CeRh2 (space group Fd-3m, cubic) | r²SCAN | V/N 18.0 Å³/atom
RbLiCl2 (space group Cmcm) | r²SCAN+rVV10 | V/N 26.0 Å³/atom
kesterite Ag2ZnSiSe4 | DD-r²SCANH with spin-orbit coupling | excess of the smallest direct bandgap over the fundamental bandgap at the DD-r2SCANH level 0.00 eV
La4Ni3Rh (space group Pmm2) | r²SCAN | V/N 23.0 Å³/atom
warwickite-type MgFeO(BO3) | r²SCAN+U | V/N 9.7 Å³/atom
SiI2Br (space group C2/m, monoclinic), (110) slab | r²SCAN+rVV10 | surface formation energy 0.10 J/m2
CuNbTe2 (space group P2_1/m, monoclinic) | r²SCAN+rVV10 | V/N 22.3 Å³/atom
TiNb2C3 (space group C2/m, monoclinic) | r²SCAN | magnetic moment 0.00 μB/atom
SrCu3Mn4O12 (space group Im-3) | r²SCAN+U | modulus of rigidity (G) 131 GPa | elastic modulus 327 GPa
CaMo2O4 (space group I41/amd) | r²SCAN+U | highest magnetic moment on any atom 1.78 μ_B | magnetic polarization J 0.00 T | min(E_non-FM) − EFM -81.3 meV per magnetic atom
Li2MnSiS4 (space group I-4, tetragonal) | HSE06 | theoretical Eg 3.90 eV
Li2ThN2 (space group P-3m1, trigonal) | r²SCAN | modulus of rigidity (G) 65 GPa | elastic modulus 165 GPa